DFT results

With DFT (PBE), we obtain for the (001) facet of orthorhombic intermetallic MnFe₂ (Fmmm, orthorhombic) (6.0 Å slab) an E_surf of 2.55 J/m2.
Calculations on the (0001) facet of ecandrewsite (zinc metatitanate) (4.7 Å slab) with TPSS (remark: doubtful: it includes the strain energy of another functional's geometry) yield an E_surf of 0.57 J/m2.
With PET-OMat-S (machine-learned potential), we obtain for the (001) facet of rutile vanadium(IV) oxide (7.0 Å slab) an E_surf of 1.51 J/m2.
With PET-OMat-S (machine-learned potential), we obtain for the (110) surface of SnGeSb2 (I-42d) (8.6 Å film) an E_surf of 0.25 J/m2.
With DFT (PBE), we obtain for the (110) facet of C11b tungsten silicide (11.3 Å slab) (remark: doubtful: it includes the strain energy of another functional's geometry) an E_surf of 2.27 J/m2.
With DFT-LDA, we obtain for the (112̄0) facet of wurtzite magnesium telluride (6.9 Å slab) (remark: doubtful: it includes the strain energy of another functional's geometry) an E_surf of 0.45 J/m2.
Calculations on the (010) facet of orthorhombic molybdenum hemicarbide (12.0 Å slab) with DFT (PBEsol) yield an E_surf of 3.37 J/m2.
Calculations on the (010) facet of monoclinic InGaAlP₃ (indium gallium aluminum phosphide) (Cm, monoclinic) (5.9 Å slab) with DFT-LDA (remark: doubtful: it includes the strain energy of another functional's geometry) yield an E_surf of 0.99 J/m2.
With PET-MAD-S 1.6 (machine-learned potential), we obtain for the (112̄0) facet of trigonal Cs₂PdC₂ (cesium palladium carbide) (P3̄m1, trigonal) (5.8 Å slab) an E_surf of 0.15 J/m2.
With optB88-vdW, we obtain for the (112̄0) facet of trigonal NbSiC₂ (P3m1, trigonal) (8.0 Å slab) (remark: doubtful: it includes the strain energy of another functional's geometry) an E_surf of 2.12 J/m2.
With DFT (PBE), we obtain for the (110) facet of cubic cadmium monoxide (F4̄3m, cubic) (5.4 Å slab) (remark: doubtful: it includes the strain energy of another functional's geometry) an E_surf of 0.73 J/m2. Experiment gives CdO (Fm-3m) a mean surface energy of 0.5 J/m² (rough surface enthalpy from heat of dissolution of powder, heat of solution calorimetry).
With DFT-LDA, we obtain for the (010) facet of lautite (CuAsS) (5.7 Å slab) (remark: doubtful: it includes the strain energy of another functional's geometry) an E_surf of 0.54 J/m2.
With PET-OMat-S (machine-learned potential), we obtain for the (010) facet of monoclinic ordered Hf₀.₅Ti₀.₅Si (P2₁/m, monoclinic) (3.7 Å slab) an E_surf of 1.87 J/m2.
With DFT (PBEsol), we obtain for the (111) facet of cuprite-type disilver oxide (8.1 Å slab) an E_surf of 0.60 J/m2.
With PET-OMAD-S (machine-learned potential), we obtain for the (110) facet of rock-salt silver monochloride (15.4 Å slab) an E_surf of 0.38 J/m2.
With DFT (PBE), we obtain for the (001) facet of orthorhombic lithium magnesium nitride (7.5 Å slab) (remark: doubtful: it includes the strain energy of another functional's geometry) an E_surf of 1.77 J/m2.
Calculations on the (001) facet of monoclinic LiAgF₄ (lithium silver fluoride) (P2₁/c, monoclinic) (8.1 Å slab) with rev-vdW-DF2 (remark: doubtful: it includes the strain energy of another functional's geometry) yield an E_surf of 0.32 J/m2.
With DFT (PBEsol), we obtain for the (111) facet of 3C-metallic silver (16.4 Å slab) an E_surf of 1.00 J/m2. When Ag (Fm-3m) is measured, the mean surface energy is 1.13 J/m².
With PET-OMAD-S (machine-learned potential), we obtain for the (100) facet of monoclinic Ba₂Ni₅Ge₄ (barium nickel germanide) (C2/m, monoclinic) (5.4 Å slab) an E_surf of 1.03 J/m2.
With PET-OMat-S (machine-learned potential), we obtain for the (11-20) surface of AuCu3 (R-3m) (4.0 Å film) an E_surf of 1.32 J/m2.
Calculations on the (001) surface of TaSTe (F-43m) (10.6 Å film) with PET-OMAD-S (machine-learned potential) yield an E_surf of 0.44 J/m2.
With DFT (PBE), we obtain for the (111) facet of L12 Zr₃Al (10.1 Å slab) an E_surf of 1.71 J/m2.
Calculations on the (110) facet of orthorhombic intermetallic PdNi₃ (Pmmm, orthorhombic) (8.3 Å slab) with r2SCAN meta-GGA (remark: doubtful: it includes the strain energy of another functional's geometry) yield an E_surf of 1.78 J/m2.
Calculations on the (001) surface of monoclinic ZrO2 (P21/c) (5.2 Å film) with DFT (PBE) (remark: doubtful: it includes the strain energy of another functional's geometry) yield an E_surf of 1.05 J/m2. Experimentally, ZrO2 (monoclinic, P21/c) has a mean surface energy of 1.9 J/m² (surface enthalpy, derived from experimental data).